LDA run on zinc-blende-type GaN alloyed with Nd at a cation fraction of 16.7%, σ = 0, single SQS configuration, Ga40Nd8N48 (remark: not checked against measurements) finished: unit-cell dimension a = 4.604 Å
r²SCAN+rVV10 run on clean molybdenum (110) surface, tricarbonyl(trimethylenemethane)ruthenium adsorbed, 1.12 nm² surface unit cell (remark: the adsorbed molecule has a nearly broken bond) finished: shift in the slab cell's dipole moment caused by adsorption (positive end towards vacuum counted as positive) = -0.05 e Å, change in work function upon adsorption = 0.03 eV, adsorption-energy ZPE correction = -0.20 eV, harmonic adsorption entropy at 250 °C and 1 bar = -236 J/(mol K)
rev-vdW-DF2 run on bare Ru(0001), ordered monolayer of the amine C6H7N (R-NH2 → RNH2*, R = phenyl), 3.97 molecules per nm², 2 per cell (remark: this kind of calculation missed its lab check; such changes were mostly too negative) finished: WF shift vs. uncoated substrate = -2.26 eV
B2GP-PLYP-D3(BJ)//ωB97X-D3(BJ) run on gaseous Te(tBu)2, name: bis(tert-butyl)tellurium (remark: not checked against measurements) finished: vertical ionization potential = 7.31 eV, adiabatic ionization energy = 7.23 eV, EA (adiabatic, anion made up of loosely associated fragments) = 0.03 eV, anion VDE (anion is a weakly bound complex of fragments) = 1.86 eV
r²SCAN ΔSCF run on amorphous GaZnO_x (Ga/Zn = 1/5), O atom (of a hydroxyl; neighbours Zn at 2.02 Å (which has 4 O), Zn at 2.11 Å (5 O), Zn at 2.12 Å (4 O); H at 0.968 Å; 0.97 Å from the defect) at interstitial H (charge +1; as a hydroxyl; nearest metals Zn at 2.3 Å, Zn at 2.4 Å, Zn at 2.5 Å, Zn at 2.7 Å and Zn at 2.7 Å) (remark: a learned potential made the glass; includes a lasting rearrangement of the glass; without the cell's charged background, about 0.2 eV higher per unit of positive charge) finished: O 1s core-level binding energy shift relative to the O average in the defect-free film = 1.29 eV
r²SCAN+rVV10 run on a 6-atom Ir cluster on TiN(111), with a full layer of O in the places of the next N, lowest flat-lying form (remark: an idealized termination) finished: shortest intracluster Ir–Ir distance = 2.42 Å, nearest-neighbour distance to surface O = 1.99 Å, Bader charge transfer from the cluster to the support (positive when the cluster loses electrons) = 1.61 e, net Hirshfeld spin moment of the cluster = 2.7 Bohr magnetons, E_adh (vs. isolated cluster at its as-adsorbed geometry, positive if bound) = 3.62 eV
r²SCAN+rVV10 run on a rearranged form of fluorinated wurtzite ZnO(10-10), with F, after adsorbing 6.0 HF per nm², 1.34 nm² cell (remark: a rebuilt layer, which a real surface needn't reach) finished: average Bader atomic charge before the modification, for lifted surface O bonded to 1 of the added H = -1.27 e, final mean Bader charge on lifted surface O with 1 bonds to added H = -1.24 e, mean intact O–Zn back-bond length prior to modification for a raised surface O atom that binds 1 added H = 2.045 Å, d_avg of uncleaved oxygen–zinc back bonds once the surface is modified (lifted surface O carrying 1 added H) = 1.939 Å
B2GP-PLYP-D3(BJ)//ωB97X-D3(BJ) run on gas-phase dissociative electron attachment e⁻ + Mo(Me-amd)2 → Mo(Me-amd)⁻ + Me-amd, Me-amd: N,N'-dimethylacetamidinato (remark: not checked against measurements; a ground state's spin is unsure) finished: 0 K thermochemical threshold energy = 4.68 eV
HSE06 run on Al_Ga + F near the interface of amorphous Al2O3 on amorphous InGaZnO4, within non-crystalline InGaZnO4, 0.4 Å from interface no. 1 (remark: one site in one model) finished: M_tot (spin) for charge state +1 = 0.00 Bohr magnetons
transition-state theory on r²SCAN+rVV10 run on amorphous Si3N4 with 4.3 NH2 and 4.3 NH per nm², reaction C5H9O2* + H2O → tBuCOOH + OH* at a full inhibitor layer of pivalic acid (bound by tBuCOOH + NH2* → C5H9O2* + NH3; 3.4 per nm²), 1.16 nm² cell, gas at 10 Pa (remark: this method missed its lab check on layers' densities and losses; a higher saddle may lie on the way; its edge-sharing tetrahedra may be unusually reactive; one patch of a glass that a learned potential made; the loss may only thin the layer; the slab has a lower form) finished: log10 of the net rate per site in s⁻¹ at 150 °C, ignoring competing reactions = -6.9, log10 of the net rate per site in s⁻¹ at 250 °C, ignoring competing reactions = -5.7, log10 of the net rate per site in s⁻¹ at 350 °C, ignoring competing reactions = -4.8, log10 of the net rate per site in s⁻¹ at 450 °C, ignoring competing reactions = -4.2
rev-vdW-DF2//r²SCAN+rVV10 run on GaN(0001), with three Cl for every four top Ga atoms, etch step *GaCl2 + HF(g) → *GaCl2-F + H (on 1 N) (HF splitting its H-F bond), 1.05 nm² cell (remark: not checked against measurements; a barrierless path may exist; a higher saddle may lie on the way; the polar slab has an unscreened field; the saddle covers only a later part of the step) finished: reaction barrier with respect to the adsorbed reactant = 1.50 eV, ΔETS (relative to the separated reactants) = 1.22 eV, effective activation energy Ea,eff (largest uphill climb from any state to a later one) = 1.50 eV
ωB97M-V/SMD//B3LYP-D4 run on initial intermediate in the scission of the Si-N bond of Si(NH2)2F-NH2, a molecular model of silicon nitride, by H3PO4(aq), 3 further explicit waters, etchant at 1 mol/L, associative path; at this point: adduct finished: Wiberg bond order (WBO) of the silicon–nitrogen bond to the leaving group = 0.42, central Si atomic charge (IAO) = 1.81 e, partial charge on the leaving nitrogen from intrinsic atomic orbital analysis = -0.77 e, Wiberg bond order of the new Si–O bond = 0.59
CCSD(T)//ωB97X-D3(BJ) run on formation of the Ru(OH)2⁺/O⁻ ion pair in electron collisions with free RuO(OH)2 molecules (remark: not checked against measurements; some of this molecule's thresholds have a large triples correction; a ground state's spin is unsure) finished: 0 K thermochemical threshold energy = 12.05 eV
r²SCAN-D4//ωB97X-D3(BJ) run on the gas-phase abstraction GeH4 + H → GeH3 + H2 finished: reaction enthalpy ΔHr (298 K) = -82.2 kJ/mol
r2SCAN run on amorphous 3:1:2 indium-gallium-zinc oxide, Ga atom (bonded to 4 O; 3.25 Å from the defect) (the lower in coupling of 2 such) at interstitial H (charge -1; as a hydroxyl; nearest metals Zn at 2.2 Å, In at 2.5 Å, In at 2.7 Å, Ga at 3.3 Å and Ga at 3.3 Å) (remark: such values missed their lab check; a learned potential made the glass; the structure isn't a minimum in HSE06; it may ionize in a larger cell; metals trap two of the electrons, and in HSE06 such forms are almost never as stable as charge +1; includes a lasting rearrangement of the glass) finished: quadrupole interaction constant C_Q of the ⁷¹Ga nucleus = -16.0 MHz, quadrupole asymmetry parameter η = 0.49
HSE06 run on 4H-SiC, aluminum interstitial migration, path: the lowest for long-range travel within one plane, charge +3 (remark: not checked against measurements) finished: activation energy for migration = 2.48 eV, pressure derivative of the migration barrier, dE_m/dP = 1.4 Å^3, dE_m/dε for in-plane biaxial strain, (001) plane (ε > 0 in tension) = 74 meV/%, min. dE_m/dε over orientations (uniaxial stress ∥ [100], tensile ε > 0) = -1 meV/%, highest change in migration barrier per unit tensile strain over all orientations, uniaxial stress along [100] = 64 meV/%
a collision-limit estimate on ωB97M-V//PBE0-D3(BJ) run on gas-phase reaction In(hmds)3 → In(hmds)2 + hmds, hmds: bis(trimethylsilyl)amido (remark: not checked against measurements) finished: common logarithm of an upper bound on the high-pressure-limit rate constant in s⁻¹ at 200 °C = -15.6, common logarithm of an upper bound on the high-pressure-limit rate constant in s⁻¹ at 300 °C = -8.7, common logarithm of an upper bound on the high-pressure-limit rate constant in s⁻¹ at 400 °C = -3.9
B3LYP-D4/C-PCM run on second transition state in the aqueous cleavage of the Ge-H bond of GeF3-H by HF, 3 further explicit waters, etchant at 1 mol/L, associative path; at this point: Ge-F forms and H transfer finished: Ge(central)–H(leaving) bond length = 1.518 Å, absolute value of the imaginary frequency = 74 cm⁻¹, forming Ge–F bond distance = 2.667 Å, ∠(forming bond, bond to LG) = 74 °
r²SCAN + defect scattering theory run on cubic NiSi2 in Fm-3m, cubic, off-center O_Ni (remark: not checked against measurements; the real crystal may never be dilute in its defects) finished: dρ_0/dc (c → 0) = 35.2 μΩ cm per at.%
detailed balance with unit sticking on r²SCAN+rVV10//rev-vdW-DF2 run on CF3CHO_ads on iridium (111) (remark: the same calculation in rev-vdW-DF2 missed its lab check on binding energies) finished: log10(kd/s⁻¹) for desorption at 200 °C = 3.2, log10(kd/s⁻¹) for desorption at 300 °C = 5.8, log10(kd/s⁻¹) for desorption at 400 °C = 7.6
PBEsol run on cubic ScAl in Pm-3m, cubic, aluminum self-interstitial (Al_i) (remark: not checked against measurements) finished: defect formation energy (effective), E_f^eff, for the on-stoichiometry crystal at 300 °C = 3.22 eV
transition-state theory on optB88-vdW//r²SCAN+rVV10 (no better than guessing on published processes) run on clean Ru(0001) versus OH/NH-terminated β-Si3N4(0001) (6.0 and 6.0 nm⁻², respectively), initial uptake of tricarbonyl(trimethylenemethane)ruthenium after the inhibitor aniline (100 Pa; a layer with a one-molecule gap in each cell wherever it stays), 10 Pa precursor partial pressure (remark: r2SCAN+rVV10 missed its lab check on sticking probabilities; first steps on ideal surfaces, not a film's selectivity; the slab has a lower form; this approach missed its lab check on selectivity; uptake on Ru(0001) may be too high; uptake on hydroxylated Si3N4 may be too low) finished: orders of magnitude in uptake-rate ratio, Ru(0001) over hydroxylated Si3N4, at 150 °C = 12.8
r2SCAN run on undercoordinated Si atom with three C neighbours near the interface of 4H-SiC/SiO2 on the polar faces of the 4H-SiC, 0.8 Å into the 4H-SiC from interface 1, the Si face, (0001), of 4H-SiC against SiO2, total charge 0, reaction: Si• + H2O → Si-OH + H (remark: one path at one site in one model; the released atom ends up bonded, not free; only H's modes are counted, with one too many at the saddle; not checked against measurements) finished: ZPE correction to the forward barrier (H) = -0.028 eV, zero-point vibrational energy (ZPVE) correction to the forward barrier height, deuterium case = -0.020 eV, zero-point shift of the backward barrier, protium = -0.001 eV, zero-point contribution to the barrier of the back reaction with deuterium = -0.001 eV, ZPE(final state) − ZPE(initial state), H isotope = -0.027 eV, ZPE correction to the reaction energy (D) = -0.019 eV
HSE06+rVV10 on r²SCAN+rVV10 geometries run on free-standing monolayer 1H-WSe2 with one W vacancy, 2D periodic supercell with 80 atoms finished: highest filled level relative to the vacuum (upper face) = -5.41 eV, lowest empty level relative to the vacuum (upper face) = -4.64 eV
r²SCAN ΔSCF on r²SCAN+rVV10 geometries run on hydroxylated α-Al2O3(0001) (5.1 terminal OH/nm², 5.1 bridging OH/nm²), surface Al atom (bonded to 6 O; 3.3 Å below the surface's top heavy atom; one of 14 alike) (remark: its calibration, in a metal, may not carry over) finished: EB(Al 2p3/2) (E_vac = 0, calibrated to one experimental line) = 79.55 eV
HSE06 (relaxed in HSE06) run on interstitial O2 in a-Ga2O3, site bordering a void, geometry at charge 0: spin-triplet O2, both O atoms without metal bonds (remark: a learned potential made the glass; not checked against measurements, and a related check on crystals missed; one site in one model) finished: correlation energy U including structural relaxation = 0.04 eV
TASK run on Si_3≡Si• defect near the interface of the Al-doped HfO2/SiO2/Si(001) stack, interface 4 (lower Si(001) face in contact with SiO2), 0.7 Å into the Si (remark: one site in one model; the same calculation in HSE06 failed its lab check) finished: effective correlation energy U_eff at charge state 0 = 1.03 eV
LDA run on perovskite SrTiO3 with 1 substitutional Zn_Ti and 1 V_O in 4 formula units, lowest-energy config. found, stress = 0, SG Cm (remark: not checked against measurements) finished: calculated energy band gap = 1.84 eV
ωB97M-V/SMD//B3LYP-D4 run on the aqueous cleavage of the Si-N bond of Si(NH2)2(OH)-NHSiH3 (a cluster model of silicon nitride) by NH2OH (by its O), 3 further explicit waters, etchant at 1 mol/L, associative path (remark: this method missed its lab check; the change with temperature is unreliable; probably overstates the barrier, as another protonated group would leave first; ωB97M-V's Si-N barriers are far below those from measured etch rates) finished: ΔG‡(80 °C, largest rise from reactants or any earlier minimum) = 70.7 kJ/mol, base-10 logarithm of the per-bond Eyring rate in s⁻¹ at 80 °C and an etchant concentration of 1 mol L⁻¹ = 2.4
RPBE//r²SCAN+rVV10 run on clean copper (111) surface, acetic acid adsorbed, 0.88 nm² surface unit cell (remark: not checked against measurements) finished: molecular adsorption energy, E(surface + molecule) − E(surface) − E(molecule) = 0.13 eV
LAK on r²SCAN geometries run on am-InGaZnO4, O atom (bonded to 2 In and 2 Ga at 1.92 to 2.16 Å), melt-quench model no. 5, without defects (remark: such values missed their lab check; a learned potential made the glass) finished: ¹⁷O quadrupolar coupling constant C_Q = 2.41 MHz
r2SCAN run on C in Fd-3m, B migration by the interstitial mechanism, path: the lowest for long-range travel, charge -1 (remark: this method missed its lab check) finished: ΔP_min, lowest principal value of the transition-state elastic dipole tensor less the orientational average of the ground-state one (P > 0 for expansion) = -29.6 eV, intermediate principal value of the saddle-point elastic dipole tensor relative to the orientation-averaged ground state (positive = expansive) = 4.9 eV, maximum eigenvalue of the elastic dipole difference P_saddle − ⟨Pgs⟩, with ⟨ ⟩ the average over orientations (positive = expansive) = 19.3 eV